Task: estimate the DFT (PBE) result for ZnMg₃O₄ in R3̄m (under uniaxial strain of +1% in the [0001] direction, other dimensions fixed).
Answer: mean NN distance 2.137 Å, shortest center-to-vertex distance in the O coordination polyhedron 2.124 Å and distance from oxygen to the furthest atom in its first coordination sphere 2.174 Å

Task: estimate the PBE+D3(BJ) result for montroydite (mercuric oxide) (shear strain of +2.25% between the [001] and [100] directions) (remark: doubtful).
Answer: mean NN distance 2.066 Å, shortest center-to-vertex distance in the Hg coordination polyhedron 2.063 Å and distance from mercury to the furthest atom in its first coordination sphere 2.075 Å